{"formula": "Si(100)-(2×1), with one H on each dimer atom", "case": "surface Si atom (bonded to 3 Si, and to Ti of the adsorbate; 0.2 Å above the adsorbate-free surface's top heavy atom) beside the adsorbed product of the step Si-H* + Ti(NMe2)4 → Si-Ti(NMe2)3* + HNMe2, coverage 0.85 per nm²", "xc": "HSE06 ΔSCF on r²SCAN+rVV10 geometries", "remark": "its lab check passed, but had no case like this; the product may have lower forms", "core-level Si 2p3/2 binding energy (from the vacuum level of the adsorbate-free surface, calibrated to one measured line) [eV]": 103.59, "core-level Si 2p3/2 binding-energy shift (relative to the substrate's own line) [eV]": -0.32}